Simulation summary

Q: What does r2SCAN give for trigonal AgTaF<sub>6</sub> (P-31c)?
A: The strongest infrared line is 571 cm-1, the strongest infrared line's intensity is 631 km/mol, the total infrared intensity is 2206 km/mol and the highest polar longitudinal frequency is 660 cm-1.

Task: estimate the r2SCAN and HSE06 result for hexagonal MnSe (P6<sub>3</sub>mc).
Answer: strongest infrared line 214 cm-1, strongest infrared line's intensity 216 km/mol, total infrared intensity 337 km/mol and highest polar longitudinal frequency 259 cm-1

Q: What does r2SCAN give for monoclinic V<sub>2</sub>WO<sub>8</sub> (Cm)?
A: The strongest infrared line is 736 cm-1, the strongest infrared line's intensity is 3271 km/mol, the total infrared intensity is 23270 km/mol and the highest polar longitudinal frequency is 1081 cm-1.

Q: What does r2SCAN give for orthorhombic Y<sub>2</sub>Se<sub>2</sub>S (Cmcm)?
A: The strongest infrared line is 160 cm-1, the strongest infrared line's intensity is 552 km/mol, the total infrared intensity is 2239 km/mol and the highest polar longitudinal frequency is 337 cm-1.

Task: estimate the r2SCAN result for tetragonal LaAuO (P4/nmm).
Answer: strongest infrared line 308 cm-1, strongest infrared line's intensity 1585 km/mol, total infrared intensity 2778 km/mol and highest polar longitudinal frequency 532 cm-1

Q: What does r2SCAN give for CaTeF6 (Fm-3m)?
A: The strongest infrared line is 320 cm-1, the strongest infrared line's intensity is 2767 km/mol, the total infrared intensity is 3778 km/mol and the highest polar longitudinal frequency is 528 cm-1.

Q: What does r2SCAN+U and HSE06 give for monoclinic Mn<sub>2</sub>O(BO<sub>3</sub>) (P2<sub>1</sub>/c)?
A: The strongest infrared line is 1188 cm-1, the strongest infrared line's intensity is 1558 km/mol, the total infrared intensity is 5657 km/mol and the highest polar longitudinal frequency is 1406 cm-1.

Task: estimate the r2SCAN+U and HSE06 result for KMnF4 (P21/c).
Answer: strongest infrared line 637 cm-1, strongest infrared line's intensity 351 km/mol, total infrared intensity 1492 km/mol and highest polar longitudinal frequency 712 cm-1